the gas-phase dissociative electron attachment e⁻ + HfCl2(OMe) → HfCl2 + OCH3⁻ by ωB97M-V//ωB97X-D3(BJ) (remark: not checked against measurements) => thermochemical threshold energy at 0 K 3.62 eV
H2 adsorbed on Mo(110) precovered with 2.7 CH2CHCH2 per nm², 1.12 nm² cell by optB88-vdW//rev-vdW-DF2 (remark: the same calculation in rev-vdW-DF2 missed its lab check on clean surfaces) => adsorption energy (negative if bound) -0.35 eV
reaction of [Ge(HO2)2(OH)4]²⁻ with H2O2 in water to give [Ge(HO2)3(OH)3]²⁻ and H2O, ligand, in any protonation state: peroxide by DLPNO-CCSD(T)/CBS//B3LYP-D4 plus ωB97M-V/SMD solvation with no outer waters (remark: not checked against measurements, and ωB97M-V/SMD's mean absolute error on binding constants is 8.1 log units) => log10 of the equilibrium constant at 25 °C 1.4
monoclinic Ga2O3, (V_Ga–H_i) defect complex, charge -1, spin 1/2, on the Ga site with 4 O at a mean 1.84 Å, about Cs symmetry, nucleus: Ga with 6 O at 1.95 to 2.05 Å, part of the defect, 3.66 Å from the atom with the most spin by DFT-HSE06 (remark: the isotropic part lacks core polarization) => principal ⁶⁹Ga hyperfine value (smallest in size) -0.93 MHz, principal ⁶⁹Ga hyperfine value (middle in size) -2.08 MHz, principal ⁶⁹Ga hyperfine value (largest in size) -2.13 MHz
bare W(110), dicarbonyl(methylcyclopentadienyl)(nitrosyl)molybdenum adsorbed on a full inhibitor layer of acetic acid (bound by AcOH → C2H3O2* + ½ H2; 7.4 per nm²), less one molecule per cell,, 1.48 nm² cell by r2SCAN+rVV10 => shortest distance from the molecule's O to an inhibitor's H 2.56 Å, height of the precursor's Mo above the undisturbed layer's top heavy atom 4.0 Å, net Bader charge of the adsorbed molecule -0.13 e
atomic H adsorbed on chlorinated monoclinic HfO2(-111), with 2.3 terminal Cl and 6.9 bridging Cl per nm², coverage 0.76 per nm² by rev-vdW-DF2//r2SCAN+rVV10 (remark: not checked against measurements) => adsorption energy (negative if bound) -1.05 eV, adsorption energy (against half a free H2 molecule) 1.38 eV
amorphous InGaZnO4 of low density (5.53 g/cm³), O atom (neighbours Zn at 1.92 Å (which has 4 O), Zn at 1.96 Å (4 O), Zn at 2.01 Å (4 O), Ga at 2.08 Å (5 O)), defect-free, quenched sample 6 by DFT-r2SCAN (remark: not checked against measurements; a learned potential made the glass) => initial-state O 1s binding-energy shift (relative to its element's mean in the defect-free film) 0.07 eV
the gas-phase dissociation nHexNH2⁺ → CH3CH2CH2CH2CH2CH2NH⁺ (rearranged) + H, parent molecule: hexylamine by ωB97M-V//ωB97X-D3(BJ) (remark: not checked against measurements) => dissociation energy at 0 K 0.76 eV
the sublimation 1/3 Cu3(C5H7N2)3(s) → CuC5H7N2(g) (C5H7N2 has SMILES Cc1cc(C)[n-]n1), molecular crystal, space group P-1, 2 formula units per primitive cell by rev-vdW-DF2 (remark: this method missed its lab check on differences between like compounds; this functional's sublimation energies depend on the pseudopotentials) => static sublimation energy (no vibrations) 336.4 kJ/mol, sublimation enthalpy at 298 K (estimated as the static energy minus 2RT) 331.4 kJ/mol
amorphous SiO2 with 4.1 OH per 100 Å² of surface, reaction O-H* + HfCp(NMe2)3 → O-Hf(C5H5)(NMe2)2* + HNMe2 (HfCp(NMe2)3 = (cyclopentadienyl)tris(dimethylamido)hafnium) at a full inhibitor layer of 1,2,4-triazole (bound by triazole + OH* → C2H2N3* + H2O; 3.4 per nm²), 1.45 nm² periodic slab model by optB88-vdW//r2SCAN+rVV10 (remark: not checked against measurements; from a constrained structure, not a true saddle; one patch of a glass that a learned potential made; the slab has a lower form) => transition-state energy (relative to the separated reactants) 0.58 eV, activation barrier (from the adsorbed state) 1.73 eV, shift of the transition-state energy by the inhibitor (inhibited less uninhibited surface, each at its best site) 2.48 eV
charge-compensated Al-doped tetragonal Hf0.5Zr0.5O2 (P42/nmc) with Al on 6.25% of cation sites and vacancies on 1.56% of O sites, εxx = εyy = -3% referred to the polar phase's (111) plane, this phase's own lowest-energy orientation, one SQS realization, Hf15Zr15Al2O63 by r2SCAN+rVV10 (remark: not checked against measurements; the tetragonal cell is distorted, and is tetragonal only on average) => mean optical permittivity 4.72
removal of one iodine atom from an isolated GeI3 molecule to leave GeI2 by ωB97M-V//ωB97X-D3(BJ) (remark: not checked against measurements) => bond dissociation energy at 0 K 0.95 eV